Calculated properties

compound	symmetry	system	theory	bond angle θ(Si-O-Hf) [°]
alpha-quartz SiO2	P3_221	Hf_Si–O_i pair, charge -2, C1 symmetry, atom: the defect's O, with 1 Si and 1 Hf as neighbours	r2SCAN meta-GGA	152